Simulation summary

WAg intermetallic [Cmmm], external pressure of 2.5 GPa by revPBE => density of states within about 0.2 eV of the Fermi level 0.653 states/eV per atom, mean Fermi velocity 5.753 10⁵ m/s
SiGe [P6₃/mmc] by DFT (PBE) => density of states within about 0.2 eV of the Fermi level 0.371 states/eV per atom, energy relative to the I-4m2 structure 29.75 meV/atom